Simulation summary

ligand-dissociation step Rh(acac)(CO)2* → Rh(acac)(CO)* + CO* over Rh(100), acac: acetylacetonate / harmonic transition-state theory on rev-vdW-DF2 (remark: this method missed its lab check on barriers) / log10 of the forward rate constant in s⁻¹ (200 °C): 10.5 / log10 of the forward rate constant in s⁻¹ (300 °C): 10.9 / log10 of the forward rate constant in s⁻¹ (400 °C): 11.2 / log10 of the backward rate constant in s⁻¹ (300 °C, per site at unit coverages): 9.6 / log10 of the reaction probability per collision from the gas (300 °C): 0.0
Ir(111) surface step CH3CH2I(a) → C2H5(a) + I(a) (1.9 MeCp/nm² preadsorbed), cell cross-section 1.61 nm^2 / harmonic transition-state theory on r2SCAN+rVV10//rev-vdW-DF2 (remark: the same calculation in rev-vdW-DF2 missed its lab check on clean surfaces' barriers; further bonds break past the saddle) / log10 of the forward rate constant in s⁻¹ (200 °C): 9.8 / log10 of the forward rate constant in s⁻¹ (300 °C): 10.4 / log10 of the forward rate constant in s⁻¹ (400 °C): 10.7 / log10 of the backward rate constant in s⁻¹ (300 °C, per site at unit coverages): -1.9
reaction Ru(Me-amd)2(CO)2* → Ru(Me-amd)(CO)2* + Me-amd* on Ru(10-15) precovered with 5.9 Al per nm², 1.69 nm² cell, Me-amd: N,N'-dimethylacetamidinate / harmonic transition-state theory on rev-vdW-DF2 (remark: this method missed its lab check on clean surfaces' barriers; DFT didn't follow the whole path; may be too fast, as any rise to the separated fragments isn't counted) / log10 of the forward rate constant in s⁻¹ (200 °C): 12.5 / log10 of the forward rate constant in s⁻¹ (300 °C): 12.6 / log10 of the forward rate constant in s⁻¹ (400 °C): 12.7 / log10 of the reaction probability per collision from the gas (300 °C): 0.0